DFT results

In/Ir(100), single adatom at a close-packed step by transition-state theory on RPBE with r²SCAN+rVV10's prefactor (remark: the same calculation in r2SCAN+rVV10 missed its lab check on barriers) -> per-path rate constant for hopping along the foot of the step at 25 °C 2.4e+06 s⁻¹, per-path rate constant for hopping along the foot of the step at 100 °C 4e+07 s⁻¹, per-path rate constant for hopping along the foot of the step at 250 °C 9.9e+08 s⁻¹, per-path rate constant for hopping along the foot of the step at 400 °C 5.8e+09 s⁻¹